Task: estimate the MACE-MPA-0 (machine-learned potential) result for ordered AlP<sub>0.5</sub>As<sub>0.5</sub> (11-20) (R3m, no. 160) (13.8 Å thick layer).
Answer: surface energy 0.7 J/m²

Q: What does PBEsol give for BaNi<sub>2</sub>As<sub>2</sub> (001) (C2/m, no. 12) (7.8 Å thick layer)?
A: The surface energy is 0.7 J/m².

Task: estimate the PET-MAD-S 1.6 (machine-learned potential) result for hcp Ru (11-20) (6.8 Å thick layer).
Answer: surface energy 3.5 J/m²

Task: estimate the EAM (force field) result for the (11-20) surface of CoAg (P-6m2) (4.0 Å film).
Answer: surface energy 1.4 J/m²

Q: What does PBE give for modified-fluorite RuO<sub>2</sub> (110) (5.1 Å thick layer) (remark: doubtful: it includes the strain energy of another functional's geometry)?
A: The surface energy is 1.7 J/m².

Q: What does PBE give for VPdNi (110) (Imm2, no. 44) (6.5 Å thick layer)?
A: The surface energy is 1.9 J/m².

Task: estimate the PBE result for HfGeO<sub>4</sub> (100) (Cmmm, no. 65) (16.5 Å thick layer).
Answer: surface energy 0.8 J/m²

Q: What does MACE-MPA-0 (machine-learned potential) give for MgZn<sub>2</sub>O<sub>3</sub> (11-20) (P3m1, no. 156) (8.1 Å thick layer)?
A: The surface energy is 1.1 J/m².

Task: estimate the LDA result for Sc<sub>5</sub>N<sub>4</sub>P (001) (I4/m, no. 87) (7.1 Å thick layer) (remark: doubtful: it includes the strain energy of another functional's geometry).
Answer: surface energy 1.0 J/m²

Q: What does PBE give for the (100) surface of CoPdGe2 (P21) (14.3 Å film) (remark: doubtful: it includes the strain energy of another functional's geometry)?
A: The surface energy is 0.7 J/m².

Q: What does r2SCAN give for W<sub>4</sub>Mo<sub>3</sub> (110) (I4/mmm, no. 139) (11.1 Å thick layer)?
A: The surface energy is 3.4 J/m².

Task: estimate the r2SCAN result for the (110) surface of AlN (F-43m) (6.2 Å film) (remark: doubtful: it includes the strain energy of another functional's geometry).
Answer: surface energy 2.5 J/m²

Q: What does WC give for AuCu3-type LaPb<sub>3</sub> (111) (5.7 Å thick layer) (remark: doubtful: it includes the strain energy of another functional's geometry)?
A: The surface energy is 0.6 J/m².

Task: estimate the PBEsol result for ordered Mg<sub>0.4</sub>Zn<sub>0.6</sub>Te (100) (Imm2, no. 44) (8.8 Å thick layer).
Answer: surface energy 0.3 J/m²

Task: estimate the r2SCAN result for GaAlS<sub>3</sub> (010) (Cc, no. 9) (12.8 Å thick layer).
Answer: surface energy 0.6 J/m²

Task: estimate the r2SCAN result for the (10-10) surface of WN (P63mc) (10.1 Å film) (remark: doubtful: it includes the strain energy of another functional's geometry).
Answer: surface energy 1.2 J/m²